Simulation summary

We ran r2SCAN on monoclinic SnGe5SeTe5 (space group Pm, monoclinic) and found that its average volume per atom is 28.1 Å³/atom.
We ran PBEsol on alpha-WLa2O6 (-2.25% biaxial strain parallel to (001)) and found that its electron effective mass m* is 1.38 m₀.
When tetragonal MnRb2CsO4 (space group I-4, tetragonal) is calculated with mBJ, the net magnetic moment μ is 0.25 μB/atom.
When tetragonal LuBaTe2Cl (space group P4/mmm, tetragonal) is calculated with PET-MAD-S 1.6 (machine-learned potential), the bulk modulus B is 43 GPa.
We ran PET-MAD-S 1.6 (machine-learned potential) on cubic SnAlCa6O2 (space group Fm-3m, cubic) (+3% biaxial strain in (001), no Poisson relaxation) and found that its E(ε) − E(0) is 15.13 meV atom⁻¹ and its avg. in-plane stress (+ = tension) is 3.336 GPa.
When orthorhombic Ru4NbGe3 (space group Pmmm, orthorhombic) is calculated with r2SCAN, the theoretical bandgap energy is 0.00 eV.
When Sn7Si2C (space group R3m) is calculated with LDA, the D(E) averaged from about 0.2 eV below to about 0.2 eV above E_F is 0.267 states/eV per atom.
We ran HSE06 on monoclinic Al3Ru7 (space group C2/m, monoclinic) and found that its theoretical bandgap energy is 0.00 eV.
We ran r2SCAN on Cs2KTiF6 (space group Fm-3m) (-2.25% biaxial strain in the (111) plane) (remark: doubtful: the cells may be in different spin or electronic states, so their differences needn't come from the stated change) and found that its D(E) averaged from about 0.2 eV below to about 0.2 eV above E_F is 0.558 states/eV per atom and its E(ε) − E(0) is -5.150 meV atom⁻¹.
We ran HSE06 on rhombohedral ZrPbN2 (space group R-3m, rhombohedral) and found that its average volume per atom is 14.6 Å³/atom.
When trigonal Al2Cr3NbC2 (space group P3m1, trigonal) (-2% biaxial strain parallel to (0001)) is calculated with r2SCAN (remark: doubtful: the average over energy may be far from the value at the Fermi level itself, and can even change the other way), the D(E) averaged from about 0.2 eV below to about 0.2 eV above E_F is 0.630 states/eV per atom.
We ran PET-MAD-S 1.6 (machine-learned potential) on Ti6InBi (space group Pm-3) and found that its heat of formation is -0.20 eV/atom.